Computed values

| compound | space group | case | method | remark | result |
|---|---|---|---|---|---|
| β-Si3N4 | P63/m | interstitial C, net spin 2 μB at charge 0 and 1 μB at charge -1 | hybrid DFT (HSE06) | such values missed their lab check | emission FWHM at 0 K for electron capture in charge state 0 0.48 eV; PL band width W(0 K) for hole capture by the -1 state 0.57 eV |
| 4H-SiC | - | Si interstitial, net spin 1 μB at charge +3 and 0 μB at charge +2 | hybrid DFT (HSE06) | one charge is never the lowest (negative U); such values missed their lab check | emission FWHM at 0 K for electron capture in charge state +3 0.38 eV |
| monoclinic HfO2 | P2_1/c | Te replacing O, on the O site with 4 Hf neighbours at a mean 2.20 Å, net spin 1 μB at charge +3 and 0 μB at charge +2, in a metastable form at charge +2 | hybrid DFT (HSE06) | it has rearranged away from the named sites; one charge is never the lowest (negative U); such values missed their lab check | emission FWHM at 0 K for electron capture in charge state +3 0.55 eV |
| diamond cubic Si | - | O–Se complex (O_i–Se_Si), net spin 0 μB at charge +2 and 1 μB at charge +1 | HISS | such values missed their lab check | emission FWHM at 0 K for electron capture in charge state +2 0.05 eV; PL band width W(0 K) for hole capture by the +1 state 0.15 eV |
| wurtzite GaN | P6_3mc | interstitial O atom, net spin 1 μB at charge -1 and 0 μB at charge -2, in a metastable form at charge -2 | hybrid DFT (HSE06) | one charge is never the lowest (negative U); such values missed their lab check | PL band width W(0 K) for hole capture by the -2 state 0.45 eV |
| alpha-quartz SiO2 | - | As replacing O, net spin 1 μB at charge +2 and 0 μB at charge +1, in a metastable form at charge +1 | hybrid DFT (HSE06) | it has rearranged away from the named sites; a lower state was found; such values missed their lab check | emission FWHM at 0 K for electron capture in charge state +2 0.60 eV; PL band width W(0 K) for hole capture by the +1 state 0.59 eV |
| corundum (Al2O3) | - | Br replacing O, net spin 1 μB at charge +2 and 0 μB at charge +1, in a metastable form at charge +1 | HISS | one charge is never the lowest (negative U); such values missed their lab check | emission FWHM at 0 K for electron capture in charge state +2 0.75 eV |